DFT results

1. MgZrIrCu (F-43m): PBEsol K$_{0}$ 148 GPa
2. ordered W$_{0.375}$Mo$_{0.625}$ (No. 5): HSE06 computed energy band gap 0.0 eV
3. SnSeTe (No. 12): BEEF-vdW (remark: doubtful: it relaxed to a cell whose proportions differ from the given one's by over 8%) volume per atom 32 Å^3/atom
4. Fe2CoIr6 (P-31m), +4.5% biaxial strain in the (0001) plane: WC net magnetic moment μ 0.8 μ_B/atom
5. SnHfO$_{4}$ (No. 47): r²SCAN heat of formation -2.8 eV atom⁻¹
6. MoVCu$_{2}$Ge$_{4}$ (No. 99): r²SCAN (remark: doubtful) ρ(300 K) 79 micro-ohm cm
7. TiIrAl$_{4}$ (No. 65): LDA DOS within ~0.2 eV of E$_{F}$ 0.707 states/eV per atom
8. MnSnN$_{2}$ (No. 122): r²SCAN (remark: not the ground state) minimum optical phonon frequency ω$_{min}$ at the Γ point (imaginary modes negative) 144.4 cm^-1